DFT results

Compound	System	Functional	Remark	Ek(projectile) at t = 46.1 fs [eV]	Ek(projectile) at t = 70.5 fs [eV]	Ek(projectile) at t = 94.2 fs [eV]	Ek(projectile) at t = 133 fs [eV]	Ek(projectile) at t = 201.3 fs [eV]	Ek(projectile) at t = 237 fs [eV]
HfO2(-111) (monoclinic, clean surface)	one impact of a neutral 5 eV O atom, normal incidence, impact parameters 0.80 Å to O (1.2 Å deep) and 1.59 Å to Hf (1.2 Å deep), slab at 0 K, depth measured from the topmost host atom, positive inward	r2SCAN molecular dynamics	the total energy wasn't well conserved; one trajectory, not a mean	0.67	0.46	0.78	0.04	0.11	0.61